When an O atom (bonded to 1 In, 1 Ga and 1 Zn; to 1 In, 1 Ga and 2 Zn without the defect; 3.67 Å from the defect) at an O vacancy (charge +2; the missing O was bonded to 1 In, 1 Ga and 1 Zn; nearest metals In at 2.2 Å, Ga at 2.4 Å, Zn at 2.7 Å, Zn at 2.8 Å and In at 3.2 Å) in a-InGaZnO$_4$ is calculated with r²SCAN (remark: not checked against measurements; a learned potential made the glass; without the cell's charged background, about 0.2 eV higher per unit of positive charge; with the core hole its sign may differ), the initial-state O 1s binding-energy shift (relative to its element's mean in the defect-free film) is -0.11 eV and the initial-state O 1s binding-energy shift (relative to the same atom without the defect) is -0.33 eV.